Simulation summary

1. reaction Ru(Me-amd)2(CO)2* → Ru(Me-amd)2(CO)* + CO* on Ru(10-15), Me-amd: N,N'-dimethylacetamidinate: harmonic transition-state theory on rev-vdW-DF2 (remark: this method missed its lab check on barriers; DFT didn't follow the whole path) log10 kf(200 °C) in s⁻¹ 8.1, log10 kf(300 °C) in s⁻¹ 8.9, log10 kf(400 °C) in s⁻¹ 9.5, log10 of the reverse rate constant in s⁻¹ at 300 °C, per site at unit coverages -2.1, log10 of the fraction of gas-phase collisions with the surface that lead to reaction at 300 °C 0.0